Calculated properties

bimolecular gas-phase exchange ReF₆ + SiH(CH₃)₃ → ReHF₅ + SiF(CH₃)₃
functional: ωB97X-D3(BJ)
R_Re–F (reacting bond in reactant 1): 1.82 Å
Mayer bond order (MBO) of the reactive Re–F bond in the first reactant: 1.07
atomic charge of Re in the first reactant from Hirshfeld population analysis: 0.92 e
reacting Si-H bond distance in reactant 2: 1.49 Å
Si-H Mayer BO (reacting bond, reactant 2): 0.94
Si Hirshfeld charge (reactant 2): 0.36 e